Computed values

At the r2SCAN+rVV10 on rescaled rev-vdW-DF2 geometries level, the N_W defect 3.1 Å beneath the Si-terminated surface of tetragonal WSi₂(112) (N displaced from the lattice site after relaxation) (remark: the same calculation in rev-vdW-DF2 missed its lab check on pure metals; metastable, as a structure with a displaced host atom lies lower) shows a substitution energy E_sub with NH₃ gas minus 3/2 H₂ as the N reservoir and solid W as the W reservoir of 3.49 eV and a segregation energy E_seg with respect to the same type of site at a depth of 5.1 Å (negative if this site is favoured) of -1.28 eV.
At the harmonic transition-state theory on RPBE//rev-vdW-DF2 level, the reaction CH2CHCHCH* → CHCHCHCH* + H* on Si-terminated tetragonal MoSi2(112) (remark: the surface itself rearranges) shows a log10 k_fwd (s⁻¹) at 200 °C of -3.2, a log10 k_fwd (s⁻¹) at 300 °C of -0.4, a log10 k_fwd (s⁻¹) at 400 °C of 1.6 and a log10 of the reverse rate coefficient in s⁻¹ per surface site at 300 °C, for unit coverages of the reacting species of 2.0.
According to ωB97M-V without VV10//ωB97X-D3(BJ), gaseous PbF4 (name: lead tetrafluoride) has a permanent electric dipole moment of 0.02 D.
According to DD-PBE0 on HSE06 geometries, the V_Hf–V_O complex in ordered Hf₀.₅Zr₀.₅O₂ (#7) (polar orthorhombic phase, Hf and Zr in alternate (001) planes, charge -3, spin 1/2, on the O site with 2 Hf and 1 Zr at a mean 2.11 Å, about C1 symmetry, nucleus: Zr with 7 O at 2.04 to 2.28 Å, 3.55 Å from the atom with the most spin) (remark: not checked against measurements) has a quadrupolar coupling constant of ⁹¹Zr of 22.0 MHz.
According to HSE06 ΔSCF on r2SCAN+rVV10 geometries, a C atom (bonded to 3 H and C) of intact adsorbed EtSH on amorphous InGaZnO₄ with 6.9 OH groups/nm² (adsorbate coverage of 0.86 per nm²) (remark: its lab check passed, but had no case like this; one small patch, and a learned potential made the glass; the surface is metastable, as it has a lower form) has a C 1s core-level binding energy (CLBE, from the surface's pre-adsorption vacuum level, aligned to one measured peak) of 290.51 eV.
At the transition-state theory on rev-vdW-DF2//r2SCAN+rVV10 level, the reaction HexSH → C6H13S* + H* (by S-H scission; HexSH = hexanethiol) on Ru (0001), bare (cell footprint 1.01 nm², gas pressure set to 10 Pa) (remark: this method missed its lab check on sticking probabilities; a lower path may exist; with estimated vibrations) shows a log k (base 10, k in s⁻¹) for the surface reaction from the adsorbed state at 250 °C of 10.8.
At the DFT (r2SCAN) level, C on Si's site next to Sn on Si's site in alpha-quartz SiO2 (P3221) (charge +1, C1 symmetry, local vibrational mode: the highest of 2) (remark: its lab check passed, but had no case like this) shows a change in harmonic wavenumber when the defect's carbon-12 atom is replaced by carbon-13 of -41.3 cm-1.
At the rev-vdW-DF2 level, the surface reaction TiCl₄* + H* → TiCl₃* + HCl* on the Si-terminated (111) surface of C54 TiSi₂ shows a length of the breaking Ti-Cl bond in the transition state of 3.06 Å, a TS Cl···H distance (bond formation) of 1.35 Å, an abs(ν_imag) at the TS, rigid slab of 43 cm-1, a total net Bader charge of the adsorbed species in the TS geometry of -0.19 e and a zero-point energy correction to the forward activation energy of -0.01 eV.
At the r2SCAN+rVV10 level, tricarbonyl(trimethylenemethane)ruthenium adsorbed on a full inhibitor layer of aniline (bound by aniline → C6H6N* + ½ H2; 4.5 per nm²) on clean TiN(100) (1.78 nm² supercell) (remark: its electronic state is in doubt) shows a nearest-neighbour distance from the molecule's C to inhibitor H of 2.74 Å, a z-position of the precursor Ru relative to the top heavy atom of the undisturbed layer of 3.7 Å and a Bader net charge of the adsorbate of -0.01 e.
According to DFT (r2SCAN), the (2̄ 2 7)/(5̄ 5 3) asymmetric [110] tilt boundary with a misorientation of 45.0° in CsCl-structured NiAl has a maximum interstitial hole radius, hole centre to nearest atom centre of 2.05 Å.
At the hybrid DFT (HSE06) level, an O atom (bonded to 1 Si at 1.67 Å and 2 Hf at 2.12 to 2.32 Å; 3.0 Å from the defect's centre; 0.5 Å into the monoclinic HfO2 from the interface) at an O vacancy (charge 0; 1.8 Å into the monoclinic HfO2 from the interface) in a stack of amorphous SiO₂ with a monoclinic HfO₂(001) overlayer (remark: one small model of the interface) shows an O IAO charge (ground state) of -0.87 e.
According to ωB97M-V/SMD//B3LYP-D4, the aqueous cleavage of the Si-O bond of Si(CH3)3-OSi(OH)3 (a cluster model of a silylated oxide or low-k film) by HF with acetic acid (associative route in 1 M pre-associated etchant with 3 extra explicit solvent waters) (remark: this method missed its lab check) has a gas-phase electronic component of the free-energy barrier at 25 °C of 88.5 kJ mol⁻¹, a continuum solvation correction ΔΔG_solv to the free-energy barrier at 25 °C of -59.3 kJ mol⁻¹, a ΔZPE‡ at 25 °C of 1.9 kJ mol⁻¹, a thermal enthalpy part of the Gibbs energy barrier at 25 °C of -2.4 kJ mol⁻¹ and an entropy term (-TΔS) of the free energy barrier at 25 °C of 63.2 kJ mol⁻¹.
According to CCSD(T)//ωB97X-D3(BJ), the gas-phase dissociative electron attachment e⁻ + AsMe2(SMe) → AsMe(SMe) + CH3⁻ (remark: not checked against measurements) has a reaction threshold energy from thermochemistry at 0 K of 2.52 eV.
According to hybrid DFT (HSE06), substitutional Mn on the C site in 4H-SiC (Wyckoff 2a site, 4-fold coordinated by Si, mean neighbour distance 1.89 Å) has a nearest-neighbour distance d_NN of Mn (neighbour: C), charge +2 of 2.08 Å, a Mn dopant offset from the lattice site at q = +2 of 1.44 Å, a nearest-neighbour distance d_NN of Mn (neighbour: Si), charge +1 of 2.14 Å, a Mn dopant offset from the lattice site at q = +1 of 1.04 Å, a nearest-neighbour distance d_NN of Mn (neighbour: Si), charge 0 of 2.08 Å and a Mn dopant offset from the lattice site at q = 0 of 1.07 Å.
At the ωB97M-V//PBE0-D3(BJ) level, the gas-phase reaction TaCl4(OCH2CF3) → TaCl4 + OCH2CF3 (remark: not checked against measurements; unsure, as CCSD(T) disagrees) shows a bond dissociation enthalpy at 298 K of 371.6 kJ mol⁻¹, a ΔG_rxn at 298 K and 1 bar of 314 kJ mol⁻¹, a ΔG_rxn at 500 K and 1 bar of 273 kJ mol⁻¹ and a ΔG_rxn at 700 K and 1 bar of 232 kJ mol⁻¹.
According to ωB97M-V//ωB97X-D3(BJ), gaseous GeH2(PMe3) (name: dihydrido(trimethylphosphine)germanium) (remark: not checked against measurements) has a vertical ionization energy of 7.56 eV and an adiabatic IP of 6.83 eV.
At the BEEF-vdW on rev-vdW-DF2 geometries level, an ordered monolayer of the amine C6H7N (R-NH2 → RNH2*, R = phenyl) on unmodified HfO₂(001) in the monoclinic phase (remark: this kind of calculation missed its lab check; at one density or more, includes a rearrangement of the surface) shows a most favorable packing density by energy per molecule (2.53 or 3.79) of 2.53 molecules/nm².
According to CCSD(T)//ωB97X-D3(BJ), the gas-phase dissociative ionization e⁻ + PhEt → Ph⁺ + C2H5 + 2 e⁻ (parent molecule: ethylbenzene) has a reaction threshold energy from thermochemistry at 0 K of 12.59 eV.
At the transition-state theory on HSE06-D3(BJ)//r2SCAN+rVV10 level, the reaction toluidine → C7H8N* + H* (by N-H scission, opening one of the surface's Si-N bonds; toluidine = p-toluidine) on amorphous Si₃N₄ surface with 4.3 NH₂ nm⁻² and 4.3 NH nm⁻² (cell footprint 1.16 nm², gas pressure set to 10 Pa) (remark: r2SCAN+rVV10 missed its lab check on sticking probabilities; its edge-sharing tetrahedra may be unusually reactive; one patch of a glass that a learned potential made; the slab has a lower form) shows a k_B T² d ln k/dT for the reaction from the adsorbed state at 250 °C of 1.56 eV, a log k (base 10, k in s⁻¹) for the surface reaction from the adsorbed state at 250 °C of -3.0, a log10 of the rate constant of the reverse reaction in s⁻¹ at 250 °C of -6.0 and a log10 of the reactive sticking coefficient at 250 °C of -12.5.
At the DFT (r2SCAN) level, the N_O–Hᵢ complex in alpha-Al₂O₃ (#167) (charge 0, C1 symmetry, local vibrational mode: the 2nd highest of 3, a bend or wag of H across its bond to N) shows a fractional contribution of the defect's hydrogen atom to the kinetic energy of the mode of 0.96 and a polar angle θ of the displacement relative to c (defect H) of 49 deg.
At the scalar-relativistic r2SCAN level, an isolated pair of neutral S and Ge atoms (lowest electronic state found, the interaction energy over the bare nuclei's repulsion) (remark: not checked against measurements) shows a V(r)/[Z₁Z₂e²/(4πε₀r)] at a separation of 0.5 Å of 0.0686, a V(r)/[Z₁Z₂e²/(4πε₀r)] at a separation of 0.6 Å of 0.0455, a V(r)/[Z₁Z₂e²/(4πε₀r)] at a separation of 0.7 Å of 0.0301, a V(r)/[Z₁Z₂e²/(4πε₀r)] at a separation of 0.8 Å of 0.0207, a V(r)/[Z₁Z₂e²/(4πε₀r)] at a separation of 0.9 Å of 0.0147 and a V(r)/[Z₁Z₂e²/(4πε₀r)] at a separation of 1 Å of 0.0105.
According to rev-vdW-DF2, outward migration of hydrogen at Ir(111) (least tightly bound of 6 adsorbed H per cell (10.3 per nm²), returning to its most stable surface site from its most stable site up to 2.15 Å below, with the others kept on the surface) (remark: not checked against measurements; metastable, as a structure with another adatom moved lies lower; a lower route may have been missed; the saddle leads to a state with another adatom moved) has an overall ΔE‡ (no ZPE correction) of 0.03 eV, a zero-point vibrational energy (ZPVE) correction to the barrier height of -0.02 eV and a preexponential factor A at 300 °C of 8.9e+12 s⁻¹.
At the ωB97X-D3(BJ) level, gaseous InCl2I shows a magnitude of the dipole moment of 1.42 D.
According to harmonic transition-state theory on r2SCAN+rVV10//rev-vdW-DF2, CHNH₂* dissociation to CHNH* + H* at the (110) surface of molybdenum (remark: the same calculation in rev-vdW-DF2 missed its lab check on barriers) has a log10 k_fwd (s⁻¹) at 200 °C of 6.7, a log10 k_fwd (s⁻¹) at 300 °C of 7.8, a log10 k_fwd (s⁻¹) at 400 °C of 8.6 and a log10 of the reverse rate coefficient in s⁻¹ per surface site at 300 °C, for unit coverages of the reacting species of -4.5.